A neutral native N interstitial in Ca3InN3 (Cmcm) (28-site supercell) was studied in HSE06, where its calculated maximum gap around the Fermi energy equals 0.483 eV, its calculated energy gap between occupied and unoccupied states equals 0.483 eV and its total spin moment per cell equals 1 Bohr magnetons.
Within PBEsol, the (111) surface of Cu3Sn (Pm-3m) (11.0 Å film) is found to have a surface energy per unit area of 0.90 J m⁻².
Within r2SCAN, a (001) film of Rb2HgGeSe4 (about 14 Å thick (on the ordered crystal's own axes), with S for the outermost Se) is found to have a work function Φ of 5.41 eV.
Within HSE06, a Ga-for-Zn substitution in ordered Mg0.5Zn0.5S (Pmc21) (on 1 of 8 sublattice sites) is found to have a calculated maximum gap around the Fermi energy of 2.606 eV, a calculated energy gap between occupied and unoccupied states of 0.436 eV, a total spin moment per cell of 0.999 Bohr magnetons and a largest local magnetic moment (spin contribution) of 0.313 Bohr magnetons.
The (11-20) surface of KHBr2 (P63/mmc) (10.2 Å film) was studied in r2SCAN, where its E_vac − E_VBM equals 6.81 eV.
Within HSE06, a neutral O vacancy defect (next to 1 Mo and 1 Ti) in Ba3Ti2MoO9 (P-3m1) (30-site supercell) is found to have a density of states within about 0.4 eV of the Fermi energy of 0.234 states/eV per atom.
Within r2SCAN+D3(BJ)-ATM, ordered Sn0.375Si0.125Ge0.5C (Fmm2) (remark: doubtful: it includes the strain energy of another functional's geometry) is found to have an E_form of 0.42 eV/atom.
a (11-20)-oriented BeZn2SeTe2 surface (P3m1) (t_film = 4.1 Å) was studied in HSE06, where its calculated band gap Eg equals 3.60 eV.
A thin (001)-oriented layer of PtCu2 (roughly 11 Å in thickness, outermost Cu sites occupied by Fe) was studied in HSEsol, where its net magnetization equals 0.66 μ_B/atom.
Within PBEsol, FePd3 (R-3m) is found to have a net magnetization of 0.95 μ_B/atom. Measurements on FePd3 (Cu3Au type (L1_2), Pm-3m) find a saturation moment per atom of 0.975 μB.
Sc4NiPt3Se14 (R-3m) was studied in LDA (remark: doubtful: it includes the strain energy of another functional's geometry), where its E_form equals -0.86 eV/atom.
Within r2SCAN, a neutral Mg vacancy in Mg2Pt5Sb (Pbam) (32-atom cell) is found to have an average outward breathing displacement of the defect's nearest neighbours of -0.041 Å and a maximum host-atom displacement Δr_max of 0.124 Å.